Calculated properties

Cu4MgCa2 (I4/mcm) by WC (remark: doubtful: it includes the strain energy of another functional's geometry) → E_f 0.0 eV per atom
GaCrV5Ta (Pmm2) by DFT (PBEsol) → E_f -0.1 eV per atom
Zn3CuSc3Si2 (P-62m) by HSE06 hybrid DFT (remark: doubtful: it includes the strain energy of another functional's geometry) → E_f -0.6 eV per atom
PdSrAs (P63/mmc) by r2SCAN meta-GGA (remark: doubtful: it includes the strain energy of another functional's geometry) → E_f -1.1 eV per atom
ZrSnTe4 (Cmc21) by r2SCAN+rVV10 → E_f -0.6 eV per atom
Li2HCl (R-3m) by PET-OMat-S+D3(BJ) (machine-learned potential) → E_f -1.2 eV per atom
Bi4Sb2Se4Te5 (Cm) by r2SCAN+rVV10 (remark: doubtful: it includes the strain energy of another functional's geometry) → E_f -0.3 eV per atom
Pd2Mg (Pnma) by r2SCAN+SOC → E_f -0.6 eV per atom
PdSr2Ba (Cmcm) by MACE-MPA-0 (machine-learned potential) → E_f -0.3 eV per atom
Co4CN (Fdd2) by DFT (PBEsol) → E_f -0.1 eV per atom
Ni4MnGe6 (I-42m) by WC (remark: doubtful: it includes the strain energy of another functional's geometry) → E_f -0.1 eV per atom
CaSrNH (Imma) by DFT-LDA → E_f -0.9 eV per atom